| compound | symmetry | system | functional | remark | surface formation energy [J/m2] |
|---|---|---|---|---|---|
| A15 V3Pt(310) slab | - | - | DFT (r2SCAN) | - | 2.79 |
| triclinic CdSe3I2(1-22) slab | No. 2 | - | DFT (r2SCAN) | perhaps lowered by a distortion | 0.09 |
| hexagonal Ta5Os8Ir27(10-10) slab | No. 187 | - | DFT (r2SCAN) | - | 2.88 |
| orthorhombic V3B4(112) slab | No. 71 | - | DFT (r2SCAN) | - | 3.05 |
| triclinic RbAgTe(001) slab | No. 2 | - | r²SCAN+rVV10 | - | 0.29 |
| orthorhombic CsCuAl2Te4(100) slab | No. 46 | - | r²SCAN+rVV10 | may be polar | 0.43 |
| triclinic Na2Mo4O13(110) slab | No. 2 | - | DFT (r2SCAN) | - | 0.34 |
| Sr3Mg8Rh4 | Fm-3m | (100) surface | DFT (r2SCAN) | - | 0.79 |
| monoclinic Cu3TiO4(11-1) slab | No. 10 | - | r²SCAN+U | - | 0.73 |
| Pd4Sb | I4/m | (231) surface | DFT (r2SCAN) | - | 1.27 |
| orthorhombic LaBiAl2O6(010) slab | No. 36 | - | DFT (r2SCAN) | - | 1.43 |
| tetragonal Cr2GeO6(101) slab | No. 136 | - | DFT (r2SCAN) | - | 1.29 |